Simulation summary

crystal	case	method	remark	shift in bulk-based ionization potential from the bare-slab value (averaged over both surfaces) [eV]
a free-standing (001) film of 4 cation layers cut from tetragonal (P42/nmc) ZrO2	indexed on a 3.6 × 3.6 × 5.2 Å cell, with 2 H2O taken up on each face per 26 Å² cell	r2SCAN+rVV10	not checked against measurements; it may have no barrier to the lower form; sensitive to the arrangement of H; only metastable	-2.62
unsupported 6-cation-layer (010) slab cleaved from ferroelectric o-Hf₀.₅Zr₀.₅O₂ (Pca21)	[001] polar axis, Hf and Zr on alternating atomic planes, HF adsorbed on both surfaces at 2 per 27 Å² each	r2SCAN+rVV10	not checked against measurements; the bare film is only metastable; sensitive to the arrangement of H	0.21
6-cation-layer rutile (P42/mnm) GeO₂(101) slab in vacuum	2 by 1 cell, each surface having taken up 6 H₂O for every 46 Å²	one-shot HSE06 on r2SCAN+rVV10 orbitals and geometries	not checked against measurements; some molecules are loosely bound and turn easily; sensitive to the arrangement of H	-1.48